Simulation summary

Formula  Theory  Remark  log10 k_fwd (s⁻¹) at 200 °C  log10 k_fwd (s⁻¹) at 300 °C  log10 k_fwd (s⁻¹) at 400 °C  Base-10 logarithm of the per-site reverse rate constant in s⁻¹ at 300 °C and unit coverages
CH3CH2CH2CH* → CH3CH2CH2C* + H* on Ru(10-11)  harmonic transition-state theory on rev-vdW-DF2  this method missed its lab check on barriers  12.2  12.4  12.5  3.4
decomposition of adsorbed CH2NH2 to adsorbed CH2 and adsorbed NH2 on the Mo(321) surface  harmonic transition-state theory on RPBE//rev-vdW-DF2  -  6.5  7.6  8.5  -2.8